Simulation summary

pseudomorphic Re/ZrN(100) with a clean substrate surface, 2 ML
functional: r2SCAN+rVV10
work function (WF): 4.52 eV
shortest bond from the contact layer to a substrate N atom: 2.10 Å
q<sub>Bader</sub> per atom (first layer): 0.01 e
unsigned Hirshfeld spin moment per atom in the outermost layer: 0.00 μ_B
surface-layer d-band centre with respect to the Fermi level: -0.96 eV

CH<sub>3</sub>O* on Al/Ir-terminated IrAl(110), A = 1.02 nm²
functional: rev-vdW-DF2
Φ at 5.9 adsorbates per nm²: 2.90 eV
adsorbate Bader charge, averaged over the adlayer, at 5.9 adsorbates/nm²: -0.81 e

CH<sub>3</sub>O adlayer on Si-terminated C54-TiSi<sub>2</sub>(111), A = 1.36 nm²
functional: rev-vdW-DF2
remark: the surface itself rearranges
Φ at 8.1 adsorbates per nm²: 3.14 eV
adsorbate Bader charge, averaged over the adlayer, at 8.1 adsorbates/nm²: -0.82 e
Φ at 8.8 adsorbates per nm²: 2.86 eV
adsorbate Bader charge, averaged over the adlayer, at 8.8 adsorbates/nm²: -0.83 e

pseudomorphic Zn/Ir(110), 3 ML
functional: r2SCAN+rVV10
work function (WF): 4.03 eV
shortest bond from the contact layer to a substrate Ir atom: 2.59 Å
q<sub>Bader</sub> per atom (first layer): 0.39 e
unsigned Hirshfeld spin moment per atom in the outermost layer: 0.00 μ_B